B on Si's site next to N on Si's site in diamond cubic Si [Fd-3m] (charge -1, spin 1/2, about C3v symmetry, nucleus: Si with 4 Si at 2.36 to 2.38 Å, 3.78 Å from the atom with the most spin, mean of 6 alike) was studied in DD-PBE0 on HSE06 geometries (remark: sensitive to the k-mesh), where its net spin on the atom (in its Voronoi cell) equals 0.011 electrons.